monoclinic Ir2La2Ni (C2/m), silver at the iridium position (AgIr), 1 in 12 by PET-OMat-S (machine-learned potential) => substitution energy 0.92 eV
hexagonal IrSrZn2 (P63/mmc), gold at the zinc position (AuZn), 1 in 16 by DFT (PBEsol) => substitution energy 0.07 eV
orthorhombic C4FeK2O4 (Fddd), rhodium at the iron position (RhFe), 1 in 4 by r2SCAN+rVV10 => substitution energy 2.64 eV
rhombohedral GaPdSrZn (R3m), lanthanum at the strontium position (LaSr), 1 in 8 by HSE06 hybrid DFT => substitution energy -0.39 eV
LiSb3O8 (P21/c), Zn substituting for Li, 1 in 4 by HSE06 hybrid DFT (remark: doubtful: it includes the strain energy of another functional's geometry) => substitution energy 1.86 eV
rhombohedral Ba3MgSe8Y3 (R-3m), tellurium at the selenium position (TeSe) (6-fold site), 1 in 16 by DFT (PBEsol) => substitution energy 1.14 eV
trigonal Mo2S8WZr (P3m1), bismuth at the zirconium position (BiZr), 1 in 4 by PET-OMat-S (machine-learned potential) (remark: doubtful: it includes the strain energy of another functional's geometry) => substitution energy 5.27 eV
hexagonal BiIn (P63mc), tin at the bismuth position (SnBi), 1 in 18 by mBEEF => substitution energy 0.34 eV